First-principles data

* CaBe$_2$P$_2$ (P$\bar{3}$m1, trigonal): r2SCAN, of the electrons alone, at long wavelengths birefringence 0.083, refractive index 2.940
* K$_6$HgSe$_4$ (P6$_3$mc, hexagonal): r2SCAN, of the electrons alone, at long wavelengths birefringence 0.032, refractive index 1.965
* Ba2BiBrCl6 (Imm2): r2SCAN, of the electrons alone birefringence 0.176, refractive index 2.007
* Na$_3$VS$_4$ (I$\bar{4}$3m, cubic): r2SCAN, of the electrons alone, at long wavelengths birefringence 0.000, refractive index 2.351
* RbBiS$_2$ (R$\bar{3}$m, rhombohedral): r2SCAN, of the electrons alone, at long wavelengths birefringence 0.709, refractive index 2.620
* monoclinic KClO$_3$: HSE06, of the electrons alone, at long wavelengths birefringence 0.100, refractive index 1.449; vs observed: size of the birefringence 0.115 (at 589 nm), refractive index 1.409 (monoclinic, at 589 nm, lower of two listed indices)
* Zn$_2$(NO$_3$)Cl$_3$ (C2, monoclinic): r2SCAN, of the electrons alone, at long wavelengths birefringence 0.084, refractive index 1.641
* KNaAl$_2$Se$_4$ (P4/mcc, tetragonal): r2SCAN, of the electrons alone, at long wavelengths birefringence 0.190, refractive index 2.189
* Tl$_2$I$_3$Br (P2$_1$/m, monoclinic): r2SCAN, of the electrons alone, at long wavelengths birefringence 0.872, refractive index 2.553
* Tl2Ag2ThTe4 (C2/m): r2SCAN, of the electrons alone, at long wavelengths birefringence 0.122, refractive index 3.205
* ThBe$_2$C$_2$ (P$\bar{3}$m1, trigonal): HSE06+D3, of the electrons alone, at long wavelengths birefringence 0.146, refractive index 3.737
* La$_4$Bi$_2$S$_9$ (Pnma, orthorhombic): r2SCAN, of the electrons alone, at long wavelengths birefringence 0.054, refractive index 2.926